CrMo2O8 [P-3m1] was studied in r²SCAN+rVV10, where its DOS within ~0.4 eV of E_F equals 0.298 states/eV per atom, its spin polarization around the Fermi energy equals 99.65 % and its maximum local spin moment equals 2.021 Bohr magnetons.

AuPbAs [P2_13] was studied in DFT-r2SCAN, where its DOS within ~0.4 eV of E_F equals 0.441 states/eV per atom, its Hill-averaged shear modulus G_H equals 15.90 GPa, its E_Hill equals 44.45 GPa, its elastic stiffness c11 equals 109.4 GPa, its elastic stiffness c12 equals 54.21 GPa and its elastic stiffness c44 equals 10.80 GPa.